{"compound": "WHf2MoSe8", "space_group": "Pmm2", "method": "MACE-MPA-0 (machine-learned potential)", "remark": "doubtful: it includes the strain energy of another functional's geometry", "E_mix (ref. WMo3Se8 and WHf3Se8, both Pmm2) [meV per atom]": 28.88}